At the DD-PBE0 on HSE06 geometries level, P_C–H_i in 4H-SiC (4H polytype, charge +1, spin 1/2, on the hexagonal site of C, about Cs symmetry, nucleus: H with 1 P at 1.72 Å and 1 Si at 1.95 Å, part of the defect and with the most spin) (remark: this charge is never the stable one) shows a ¹H isotropic hyperfine coupling constant of 760 MHz, an axial component b of the ¹H hyperfine tensor (with A∥ = a + 2b) of 2.12 MHz and a spin density integrated over the atom's Voronoi cell of 0.357 electrons.